First-principles data

Crystal; System; Method; Remark; Result
vacuum-separated Hf0.5Zr0.5O2 (001) slab containing 6 cation planes and constructed from the tetragonal structure (space group P42/nmc); indexed on a 3.6 × 3.6 × 5.2 Å cell, Hf and Zr in alternate planes, with 1 × (3 O replaced by 2 N) on each face per 26 Å² cell; r²SCAN on r²SCAN+rVV10 geometries; "not checked against measurements; the film left that phase as it relaxed, and what it became depends on the search; the bare film is only metastable"; energy change from the bare film (per 3 O replaced by 2 N, taking up NH3 and giving off H2O, negative if favorable) 5.249 eV
freestanding HfO2 membrane with (101) faces and 8 cation layers, derived from the polar oIII polymorph (Pca2_1); polar axis c, with 3 NH3 taken up on each face per 36 Å² cell; one-shot HSE06 on r²SCAN+rVV10 orbitals and geometries; "not checked against measurements; includes the effect of the field from its faces' net charge; the bare film is only metastable; it may have no barrier to the lower form; only metastable"; energy change from the bare film (per NH3 taken up, negative if favorable) -0.927 eV
freestanding ZrO2 membrane with (001) faces and 6 cation layers, derived from the polar oIII polymorph (Pca2_1); polar axis c, with 2 HCl taken up on each face per 27 Å² cell, faces named by its polarization as cut; one-shot HSE06 on r²SCAN+rVV10 orbitals and geometries; "not checked against measurements; the film left that phase as it relaxed, and what it became depends on the search; rough, as the bare film leaves this phase"; energy change from the bare film (per HCl taken up, negative if favorable) -1.144 eV